DFT results

r²SCAN gives calcium scandium germanate (Ia-3d) a ΔEf of -2.93 eV/atom.
r²SCAN predicts that Al₂Au₂SrBa₂O₅ (P1) has a ΔEf of -2.55 eV/atom.
r2SCAN+rVV10 predicts that Nb₂NaRbSe₄ (P6₃/mmc) has a ΔEf of -1.18 eV/atom.
r2SCAN+rVV10 gives Mo₃W₄Te₆S₈ (P-3) a ΔEf of -0.64 eV/atom.
r²SCAN gives half-Heusler TiPtGe (F-43m) a ΔEf of -0.98 eV/atom.
r²SCAN gives aluminum orthoborate (P-62c) a ΔEf of -2.94 eV/atom.
r²SCAN gives SrCs₃SiS₄Br (P2₁/c) a ΔEf of -1.68 eV/atom.
HSE06 predicts that Cu₂Tl₂SiSe₄ (Ibam) has a ΔEf of -0.46 eV/atom.
r2SCAN+rVV10 gives Ga₂GeTe (Pmc2₁) a ΔEf of -0.21 eV/atom.
r²SCAN predicts that FeAl3N4 (P-43m) has a ΔEf of -1.17 eV/atom.
GGA-PBEsol gives Os₂B (P6₃/mmc) a ΔEf of 0.01 eV/atom.
r2SCAN+rVV10 predicts that Tl₃Zr (I4/mmm) has a ΔEf of 0.00 eV/atom.
r²SCAN gives Zr₂CN (C2/m) a ΔEf of -1.52 eV/atom.
r²SCAN gives Ta₂PaB₃O₁₂ (C2/c) a ΔEf of -3.01 eV/atom.
r²SCAN predicts that Sn₂GeOsS₄ (P1) has a ΔEf of -0.38 eV/atom.
r²SCAN gives KGa2(N3)N2 (Cmc21) a ΔEf of -0.32 eV/atom.
r²SCAN gives ZrNiH3 (Cmcm) a ΔEf of -0.49 eV/atom.
r²SCAN predicts that Mn₂YH (C2) has a ΔEf of -0.21 eV/atom.
r2SCAN+U gives FeMnO₂ (P-4m2) a ΔEf of -1.67 eV/atom.
HSE06 gives PtLi₂C₂ (P-3m1) a ΔEf of -0.20 eV/atom.
r2SCAN+rVV10 predicts that AlGaTlI₃ (P2₁/m) has a ΔEf of -0.34 eV/atom.
rev-vdW-DF2 gives ammonium fluoride (P6₃mc) a ΔEf of -0.91 eV/atom. As measured, it has a formation enthalpy of -111.6 kcal/mol (solid, 298 K).
r2SCAN+rVV10 predicts that BiCs₃Te₃ (Pnma) (spin-restricted) has a ΔEf of -0.96 eV/atom.
r2SCAN+rVV10 predicts that AlGaSi₂As₂ (P3m1) has a ΔEf of -0.31 eV/atom.
PBE0 predicts that Ca₅SrO₆ (C2/m) has a ΔEf of -2.97 eV/atom.
r²SCAN predicts that BiY₃Sb₂ (Immm) has a ΔEf of -1.31 eV/atom.
r²SCAN predicts that LiTb3Ir2 (P-3m1) has a ΔEf of -0.73 eV/atom.
HSEsol predicts that Cd₄Mg₂YLiTe₈ (P-3m1) has a ΔEf of -0.88 eV/atom.
r2SCAN+U gives HfFeBiPbO₆ (R3) a ΔEf of -2.15 eV/atom.
r²SCAN gives Sr₃GeN₂ (P4/mbm) a ΔEf of -0.72 eV/atom.
r2SCAN+D4 gives silicon arsenide (R3m) a ΔEf of -0.10 eV/atom.
r²SCAN predicts that ZnTeO4 (Cmmm) has a ΔEf of -1.23 eV/atom.